First-principles data

Formula & Symmetry & Method & Remark & Result \\
\hline
Mg2PdO4 & Cmmm & DFT (PBEsol) & without LO-TO splitting & highest optical phonon frequency at Γ 594 cm^-1 \\
BrHHfTe & Cm & rVV10 & - & V/N 21.3 Å^3/atom \\